First-principles data

r2SCAN+U gives cubic MgNiO2 (space group Fd-3m) a net spin moment of 0.50 μ_B/atom.
rev-vdW-DF2 predicts that rhombohedral InC3Te (space group R-3m) has a net spin moment of 0.00 μ_B/atom.
r2SCAN meta-GGA predicts that In3AlF6 (space group R-3) has a net spin moment of 0.00 μ_B/atom.
HSE06+D3 predicts that triclinic (NO)(PF6) (space group P1) has a net spin moment of 0.00 μ_B/atom.
r2SCAN meta-GGA gives tetragonal KUS3 (space group I4/mcm) a net spin moment of 0.00 μ_B/atom.
r2SCAN+U gives MnCrVO6 (space group P-421m) a net spin moment of 0.00 μ_B/atom.
r2SCAN meta-GGA gives monoclinic Co4Al13 (space group C2/m) a net spin moment of 0.00 μ_B/atom.
r2SCAN+U gives orthorhombic Ba4Cu2Sc2O9 (space group Fmmm) a net spin moment of 0.00 μ_B/atom.
r2SCAN+rVV10 gives triclinic YBiB15C11N15H26Te3 (space group P1) a net spin moment of 0.00 μ_B/atom.
r2SCAN+U gives stishovite (SiO2) (space group P42/mnm) a net spin moment of 0.00 μ_B/atom.
r2SCAN meta-GGA gives monoclinic Y3Ta2NbO12 (space group C2/c) a net spin moment of 0.00 μ_B/atom.
r2SCAN meta-GGA gives tetragonal YScAl6 (space group P4/mmm) a net spin moment of 0.00 μ_B/atom.
r2SCAN+rVV10 gives hexagonal W2MoS6 (space group P63/mcm) a net spin moment of 0.00 μ_B/atom.
r2SCAN meta-GGA predicts that HfTiSi (space group P-62m) has a net spin moment of 0.00 μ_B/atom.
r2SCAN+rVV10 gives monoclinic Na3NbO4 (space group C2/c) a net spin moment of 0.00 μ_B/atom.
r2SCAN meta-GGA predicts that tetragonal Ag3SeS2 (space group I-4m2) has a net spin moment of 0.00 μ_B/atom.
r2SCAN meta-GGA gives TiGeO4 (space group Pmn21) a net spin moment of 0.00 μ_B/atom.
HSE06 hybrid DFT predicts that trigonal LiNbO3 (space group P31c) has a net spin moment of 0.00 μ_B/atom.
r2SCAN meta-GGA predicts that orthorhombic Sr2AgO3 (space group Immm) has a net spin moment of 0.00 μ_B/atom.
r2SCAN meta-GGA gives monoclinic Cs3In2GaSb12 (space group C2) a net spin moment of 0.00 μ_B/atom.
r2SCAN+rVV10 predicts that rhombohedral NaBiTeSe (space group R-3m) has a net spin moment of 0.00 μ_B/atom.
r2SCAN+rVV10 gives orthorhombic Ga2Te3 (space group Imm2) a net spin moment of 0.00 μ_B/atom.
optB86b-vdW gives CdI2-type IrTe2 a net spin moment of 0.00 μ_B/atom.
r2SCAN meta-GGA predicts that orthorhombic YNiAl2 (space group Cmcm) has a net spin moment of 0.00 μ_B/atom.
r2SCAN meta-GGA predicts that hexagonal InGaO3 (space group P63/mmc) has a net spin moment of 0.00 μ_B/atom.
r2SCAN+U gives tetragonal FeO2 (space group P42/mnm) a net spin moment of 0.00 μ_B/atom.
r2SCAN+rVV10 predicts that pyrargyrite Ag3SbS3 (space group R3c) has a net spin moment of 0.00 μ_B/atom.
r2SCAN meta-GGA gives cubic UMn2 (space group Fd-3m) a net spin moment of 0.97 μ_B/atom.
r2SCAN meta-GGA predicts that tetragonal La2InO (space group P4/nmm) has a net spin moment of 0.00 μ_B/atom.
rev-vdW-DF2 predicts that Sb7Te13 (space group P-3m1) has a net spin moment of 0.00 μ_B/atom.
r2SCAN+rVV10 predicts that orthorhombic NaSiB6 (space group Cmcm) has a net spin moment of 0.00 μ_B/atom.
r2SCAN meta-GGA gives triclinic B2O3NH3 (space group P1) a net spin moment of 0.00 μ_B/atom.